Computed values

At the r²SCAN level, Zn3Rh2Y in P6/mmm shows a principal plasma energy ratio ħω_p,mid/ħω_p,max of 0.69, a solar absorptance of a flat surface of 39 %, a visible light transmittance of a film 10 nm thick of 29 %, a plasmonic quality factor −ε_1/ε_2 at 633 nm of 0.16, a R(633 nm) of 60 % and a polarization contrast in reflectance at 633 nm of 20 points.

According to r²SCAN, SrFe2OS2 in Pmmn has a ΔE_f of -1.50 eV per atom.

At the Boltzmann equation in r2SCAN level, Zn2Sr3P4 in C2/m (remark: without scattering by electrons) shows a κ_ph anisotropy ratio (max/min, 300 K, r2SCAN-BTE) of 1.43, a smallest principal value of the lattice thermal conductivity tensor at 300 K from the Boltzmann transport equation with r²SCAN of 2.77 W m-1 K-1 and a Tr(κ_L)/3 (r2SCAN, T = 300 K) of 3.32 W m-1 K-1.

At the HSEsol level, MgCsP in P4/nmm shows a static dielectric constant ε_0 of 10.7.